DFT results

Pt2Cu13 intermetallic in P-1, (010) facet, 10.7 Å thick film; r2SCAN+SOC; density of states within about 0.2 eV of the Fermi level: 0.366 states/eV per atom
SrTaIr in P4/nmm; vdW-DF2; density of states within about 0.2 eV of the Fermi level: 0.726 states/eV per atom